Task: estimate the result of a mean-field microkinetic model on rev-vdW-DF2 (worse than guessing on published processes) for thermal ALD of Rh on Rh(111) from Rh(Me-amd)(CO)2, then CH3CH(CH3)OH (doses: 10 Pa for 2 s then 100 Pa for 10 s, with 5 s purges, Me-amd: N,N'-dimethylacetamidinate) (remark: this model missed its lab check; the model has no sink for the precursor's carbon, so any that stays limits growth; no growth of Rh, with solid C favoured; that may be false, as this functional puts deposition too far uphill).
Answer: net Rh atom uptake per ALD cycle at 200 °C 0.0063 atoms/nm²